Q: What does ωB97X-D3(BJ) give for gaseous BF(OH2)⁺ (doublet, cation of: aquafluoroboron)?
A: The Hirshfeld charge on the B atom is 0.46 e, the Hirshfeld charge on the F atom is -0.05 e, the Hirshfeld charge on the aqua ligand is 0.59 e, the Hirshfeld spin population on the B atom is 0.83, the Hirshfeld spin population on the F atom is 0.06 and the Hirshfeld spin population on the aqua ligand is 0.1.

Q: What does ωB97X-D3(BJ) give for gaseous BCl2(SMe)⁻ (doublet, anion of: dichloro(methanethiolato)borane)?
A: The Hirshfeld charge on the B atom is -0.13 e, the Hirshfeld charge on each Cl atom is -0.28 e, the Hirshfeld charge on the methanethiolato ligand is -0.31 e, the Hirshfeld spin population on the B atom is 0.64, the Hirshfeld spin population on each Cl atom is 0.10 and the Hirshfeld spin population on the methanethiolato ligand is 0.16.

Task: estimate the ωB97X-D3(BJ) result for gaseous BF3(SMe2) (name: (dimethyl sulfide)trifluoroboron).
Answer: Hirshfeld charge on the B atom 0.23 e, Hirshfeld charge on each F atom -0.20 e and Hirshfeld charge on the dimethyl sulfide ligand 0.37 e

Task: estimate the ωB97X-D3(BJ) result for gaseous BH3(PH3)⁺ (doublet, cation of: trihydrido(phosphine)boron).
Answer: Hirshfeld charge on the B atom 0.09 e, least positive Hirshfeld charge on one lone H on the central B 0.00 e, most positive Hirshfeld charge on one lone H on the central B 0.12 e, Hirshfeld charge on the phosphine ligand 0.67 e, Hirshfeld spin population on the B atom 0.52 and lowest Hirshfeld spin population on one lone H on the central B 0.02

Task: estimate the ωB97X-D3(BJ) result for gaseous BCl(OEt)⁺ (singlet, cation of: chloro(ethoxo)boron).
Answer: Hirshfeld charge on the B atom 0.49 e, Hirshfeld charge on the Cl atom 0.20 e and Hirshfeld charge on the ethoxo ligand 0.30 e

Q: What does ωB97X-D3(BJ) give for gaseous BHI2⁻ (doublet, anion of: diiodoborane)?
A: The Hirshfeld charge on the B atom is -0.23 e, the Hirshfeld charge on the H atom is -0.12 e, the Hirshfeld charge on each I atom is -0.33 e, the Hirshfeld spin population on the B atom is 0.69, the Hirshfeld spin population on the H atom is 0.05 and the Hirshfeld spin population on each I atom is 0.13.

Task: estimate the ωB97X-D3(BJ) result for gaseous B(OiPr)2 (name: diisopropoxoboron).
Answer: Hirshfeld charge on the B atom 0.14 e, Hirshfeld charge on each isopropoxo ligand -0.07 e, Hirshfeld spin population on the B atom 0.73 and Hirshfeld spin population on each isopropoxo ligand 0.14

Task: estimate the ωB97X-D3(BJ) result for gaseous BOI⁻ (doublet, anion of: iodooxoboron).
Answer: Hirshfeld charge on the B atom -0.06 e, Hirshfeld charge on the O atom -0.50 e, Hirshfeld charge on the I atom -0.45 e, Hirshfeld spin population on the B atom 0.58, Hirshfeld spin population on the O atom 0.06 and Hirshfeld spin population on the I atom 0.36